r²SCAN, harmonic gives NiCu₃ [No. 221] a one-dimensional root-mean-square displacement of nickel at 298 K from r2SCAN of 0.074 Å.
r²SCAN, harmonic gives PrNiPbH2 [P63/mmc] a one-dimensional root-mean-square displacement of nickel at 298 K from r2SCAN of 0.088 Å.
r²SCAN, harmonic predicts that L12 TiNi₃ (element: Ni) has a one-dimensional root-mean-square displacement of nickel at 298 K from r2SCAN of 0.064 Å.